With r2SCAN+rVV10, we obtain for an MFM capacitor at V = 0 (film: Pca21 Hf0.5Zr0.5O2 (001), both electrodes: Cu (110)) (8 cation planes thick, ordered alloy, fcc Cu strained to fit the film, abrupt single-domain model, polarization counted from cubic fluorite, at the interface that the polarization points toward) (remark: not checked against measurements; the film reconstructed here) a Zr(film)–Cu(electrode) contacts per unit interface area of 15.1 per nm², a shortest Zr(film)–Cu(electrode) distance of 2.82 Å and an average Zr(film)–Cu(electrode) bond length of 3.21 Å.